Formula, Space group, System, Method, Remark, Result
CoNi2B, Cmcm, "(110) surface, 5.2 Å film", HSE06, "doubtful: the cells may be in different spin or electronic states, so their differences needn't come from the stated change", density of states N(E) averaged over approximately EF ± 0.2 eV 0.190 states/eV per atom; electron spin polarization in an energy window around EF -1.75 %; maximum local spin moment 1.977 Bohr magnetons
Hf₃InP, Cmcm, -, HSE06, -, density of states N(E) averaged over approximately EF ± 0.4 eV 0.493 states/eV per atom